compound & space group & method & result \\
\hline
BaSnTeO6 & P312 & DFT-HSE06 & calculated smallest direct band-gap energy Eg,dir 4.65 eV; calculated band gap with SOC 4.56 eV; calculated Eg^dir (with SOC) 4.63 eV \\
beta-HfB2O5 & - & DFT-HSE06 & calculated smallest direct band-gap energy Eg,dir 6.42 eV; calculated band gap with SOC 6.27 eV; calculated Eg^dir (with SOC) 6.42 eV \\
Sc6Co5Ni & Cmmm & DFT-r2SCAN & cell volume per atom 15.6 A^3/atom \\
K3GdSb2O6 & P-3m1 & DFT-r2SCAN & heat of formation -2.15 eV atom⁻¹ \\